At the OFR2 level, intermetallic MgFePt$_{2}$ (Pmmm) shows a total magnetic moment per atom of 0.91 μB per atom.
At the LDA level, SnMoO$_{4}$ (tin molybdenum oxide) (I4$_{1}$md) shows a total magnetic moment per atom of 0.29 μB per atom.
According to vdW-DF2, Ti2W4MnCo (P-4m2) (1 + 1 superlattice) has a total magnetic moment per atom of 0.07 μB per atom.
At the r2SCAN level, intermetallic Co$_{2}$Ag (I4/mmm) shows a total magnetic moment per atom of 1.20 μB per atom.